Simulation summary

Be2 N2 Zn1 [R3m, no. 160]; DFT-HSE06; enthalpy of formation: -0.70 eV per atom
H1 O2 Rh1 [Pmn2₁, no. 31]; DFT-r2SCAN; enthalpy of formation: -1.02 eV per atom
Eu1 Fe4 P4 Sr1 [P4/mmm, no. 123]; DFT-r2SCAN; enthalpy of formation: -0.81 eV per atom
Ca1 F6 Rb1 Y1 [F-43m, no. 216]; DFT-r2SCAN; enthalpy of formation: -4.01 eV per atom
Ba1 Ga1 H1 Sn1 [P3m1, no. 156]; DFT-r2SCAN; enthalpy of formation: -0.62 eV per atom
Mo1 Na1 O4 Rb1 [P2₁, no. 4]; DFT-r2SCAN; enthalpy of formation: -2.22 eV per atom
Cr1 Mn1 O4 Rb2 [Pc, no. 7]; DFT-r2SCAN; enthalpy of formation: -1.98 eV per atom
O8 Ti1 W3 [P1, no. 1]; DFT-r2SCAN; enthalpy of formation: -2.35 eV per atom
Ni1 Re5 [P-62m, no. 189]; DFT-r2SCAN; enthalpy of formation: -0.03 eV per atom
CuTeCl [P4122]; r2SCAN+rVV10; enthalpy of formation: -0.43 eV per atom
ErAl3(BO3)4 [R32]; DFT-PBE; enthalpy of formation: -2.81 eV per atom
Na2 O1 Sb2 Y2 [I4/mmm, no. 139]; r2SCAN+rVV10; enthalpy of formation: -1.56 eV per atom
O6 P2 Sr1 [Cc, no. 9]; DFT-r2SCAN; enthalpy of formation: -2.66 eV per atom; vs measured: O6 P2 Sr1 (phase not stated): formation enthalpy = -587.5 kcal/mol, or -2.831 eV/atom (derived from vapour pressure data, Knudsen effusion)
O3 Tl1 U1 [Pm-3m, no. 221]; DFT-HSE06; enthalpy of formation: -2.73 eV per atom
La2NiAlI [P63/mmc], no spin; DFT-r2SCAN; enthalpy of formation: -0.89 eV per atom
Na1 Ni1 O2 [P2/c, no. 13]; DFT-r2SCAN; enthalpy of formation: -1.39 eV per atom
Ba3SrTa2O9 [P-3m1]; DFT-HSE06; enthalpy of formation: -3.08 eV per atom
witherite (BaCO₃) [Pnma, no. 62]; DFT-PBE; enthalpy of formation: -2.25 eV per atom; vs measured: formation enthalpy = -1216.3 kJ/mol (witherite, 298 K)
CuAl2-type Ta₂Ni [I4/mcm, no. 140]; DFT-PBE; enthalpy of formation: -0.25 eV per atom
Al1 Fe4 Si2 V1 [P4/mmm, no. 123]; DFT-r2SCAN; enthalpy of formation: -0.36 eV per atom
Hf3 Se5 Te1 [P31m, no. 157]; r2SCAN+rVV10; enthalpy of formation: -1.44 eV per atom
Ir1 Mg1 Sb1 [F-43m, no. 216]; DFT-PBE; enthalpy of formation: -0.37 eV per atom
Np1 Pt1 Sn1 [F-43m, no. 216]; r2SCAN+rVV10; enthalpy of formation: -0.81 eV per atom
PdPtAg2Cd4 [P4mm]; r2SCAN+rVV10; enthalpy of formation: -0.25 eV per atom